Calculated properties

O vacancy with 2 added F atoms near the amorphous Al2O3/bixbyite In2O3(001) interface, d_int = 5.2 Å (in a-Al2O3, from interface #1) by DFT-r2SCAN (remark: one site in one model; shallow levels aren't counted) -> stable charge across the gap of bixbyite In2O3 0.00 e